We ran HSE06 hybrid DFT on Ir incorporated on the Al sublattice in InAl3As4 (#215) (an ordered alloy) and found that its nearest-neighbour Ir–As distance, charge state -1 is 2.40 Å, its displacement of Ir from the lattice site in charge state -1 is 0.19 Å, its nearest-neighbour Ir–As distance, charge state -2 is 2.41 Å and its displacement of Ir from the lattice site in charge state -2 is 0.16 Å. We ran harmonic transition-state theory on optB88-vdW//rev-vdW-DF2 on Al–Cl bond cleavage in Al(CH3CH(CH2)CH3)Cl* to give Al(CH3CH(CH2)CH3)* and Cl* on Al-terminated Ni2Al3(10-11) (remark: the same calculation in rev-vdW-DF2 missed its lab check on barriers) and found that its log10 of the forward rate coefficient in s⁻¹ at 200 °C is 12.2, its log10 of the forward rate coefficient in s⁻¹ at 300 °C is 12.3, its log10 of the forward rate coefficient in s⁻¹ at 400 °C is 12.3 and its log10 of the site-normalized backward rate constant in s⁻¹ at unit coverages, 300 °C is 8.3. We ran RPBE on a single Bi adatom at a close-packed step of Rh(100) and found that its step-foot site energy referenced to the terrace is -0.124 eV. We ran rev-vdW-DF2 on the formation of CHC* and H* from C2H2* on the Al/Rh-terminated RhAl(110) slab with Al preadsorbed at an areal density of 15.8 nm⁻² (1.01 nm² cell) (remark: the surface itself rearranges) and found that its length of the breaking C-H bond in the transition state is 1.80 Å, its magnitude of the TS imaginary frequency with the slab atoms held fixed is 831 cm-1 and its zero-point energy correction to the forward activation energy is -0.16 eV. When an interstitial Ir atom in zinc-blende GaAs (charge +2, spin 1/2, about Cs symmetry, nucleus: Ir with 4 As at 2.42 to 2.46 Å and 1 Ga at 2.43 Å, part of the defect and with the most spin) is calculated with r2SCAN on HSE06 geometries, the local spin population from Voronoi analysis is 0.448 electrons. When N on O's site next to a vacancy of O in monoclinic HfO2 (P21/c) (on the O site with 4 Hf neighbours at a mean 2.20 Å and the O site with 4 Hf neighbours at a mean 2.20 Å, net spin 0 μB at charge -1 and 1 μB at charge -2, in a metastable form at charge -2) is calculated with DD-r2SCAN (remark: the pair isn't bound at some charges; from an extrapolated curve; such barriers missed their lab check, and real ones can be far lower), the classical electron capture barrier at charge -1 from the configuration coordinate diagram is 0.03 eV and the nonradiative electron capture barrier in the Marcus approximation, charge state -1 before capture is 0.04 eV. We ran DFT (PBEsol) on layered hexagonal (held flat) Zn0.67Mg0.33O with Si on 2.08% of the cation sites and compensating vacancies on 2.08% of the cation sites (stress-free, one quasi-random Zn30Mg16SiO48 cell) (remark: not checked against measurements) and found that its total energy relative to the wurtzite structure is 43.0 meV per formula unit. When an O atom (of a hydroxyl; neighbours Ga at 1.90 Å (which has 4 O), In at 2.61 Å (6 O); H at 0.984 Å; 0.98 Å from the defect) at interstitial H (charge +1; as a hydroxyl; nearest metals Ga at 2.4 Å, In at 2.6 Å, In at 2.7 Å, In at 2.8 Å and In at 3.1 Å) in amorphous 2:1:3 indium-gallium-zinc oxide (1 eV broadening, energy scale calibrated to ZnO's measured peak) is calculated with r2SCAN with a full core hole (remark: not checked against measurements; a learned potential made the glass), the oxygen K-edge photoabsorption cross section at peak 1 of 3 is 1.03 Mb, the absolute height of the 2nd of 3 peaks in the oxygen K-edge absorption spectrum is 1.23 Mb and the O K-edge XANES peak cross-section (peak 3 of 3) is 0.37 Mb. When the etch step (*Ge)GeHCl2 → *GeCl + GeHCl(g) (GeHCl leaving) on H-terminated Ge(111) (one H per surface Ge atom) (1.25 nm² cell) is calculated with r2SCAN+rVV10, the change in outward dipole moment per cell after the reaction step and removal of any gaseous product, relative to the surface before the step is 0.09 e Å. When an O atom (bonded to 1 In and 3 Zn; 2.55 Å from the defect) at an O vacancy (charge +2; the missing O was bonded to 1 In and 3 Zn; nearest metals Zn at 2.2 Å, Zn at 2.2 Å, In at 2.6 Å, Zn at 2.6 Å and Zn at 3.5 Å) in a-In-Zn-O (cation ratio In:Zn = 1:3) is calculated with HSE06 on r2SCAN geometries (remark: such values missed their lab check; a learned potential made the glass), the ¹⁷O quadrupolar coupling constant C_Q is -2.33 MHz. We ran RPBE//rev-vdW-DF2 on the reaction AlH(CH3)2* → Al(CH3)2* + H* on Al/Ni-terminated NiAl(110) precovered with 3.0 Me-amd per nm² (1.64 nm² cell, Me-amd: N,N'-dimethylacetamidinate) (remark: this method puts whole depositions too far uphill) and found that its reaction energy at infinite separation of the adsorbed species is -0.80 eV. When a Ga atom (bonded to 4 O; 3.20 Å from the defect) at interstitial H (charge -1; as a hydroxyl; nearest metals Ga at 2.4 Å, Ga at 2.5 Å, Ga at 2.6 Å, Ga at 3.1 Å and Ga at 3.2 Å) in a-Ga-Zn-O (cation ratio Ga:Zn = 5:1) is calculated with HSE06 on r2SCAN geometries (remark: such values missed their lab check; a learned potential made the glass; metals trap two of the electrons; includes a lasting rearrangement of the glass), the quadrupole interaction constant C_Q of the ⁷¹Ga nucleus is -23.8 MHz. We ran HSEsol on Zn on Al's site next to Zn on Al's site in α-Al2O3 (R-3c) (in its lowest form at each charge) (remark: not checked against measurements) and found that its Ω_rel at q = 0 is 8.8 Å^3. When an O atom (bonded to 1 In and 3 Zn; 3.76 Å from the defect) at an O vacancy (charge +2; the missing O was bonded to 3 In and 1 Zn; nearest metals In at 2.3 Å, In at 2.4 Å, In at 2.7 Å, Zn at 2.8 Å and Zn at 3.2 Å) in a-In-Zn-O (cation ratio In:Zn = 1:5) is calculated with r2SCAN meta-GGA (remark: such values missed their lab check; a learned potential made the glass), the ¹⁷O quadrupolar coupling constant C_Q is 2.88 MHz and the ηQ is 0.59. We ran r2SCAN+rVV10 on Zn,Mo-codoped polar orthorhombic ZrO2 (Pca2₁) with 3.12% Zn and 3.12% Mo on the cation sites (stress-free, one quasi-random Zr30ZnMoO64 cell, uniform polarization reversal with the polar and spacer layers swapping roles) (remark: not checked against measurements; the band's highest image may be no saddle; another path to the same state is lower) and found that its polarization switching barrier is 89.4 meV per formula unit. When a Si dangling bond (backed by three C) near the interface of SiO2 on the polar faces of 4H-SiC (0.8 Å into the 4H-SiC from interface 1, the Si face, (0001), of 4H-SiC against SiO2, total charge 0, reaction: Si-F → bare Si + F in a nearby bond) is calculated with RPBE (remark: one path at one site in one model; the bonds that change differ from those named; not checked against measurements), the energy barrier from the initial state to the transition state is 1.57 eV, the ETS − EFS is 0.27 eV and the reaction energy, ΔE is 1.29 eV.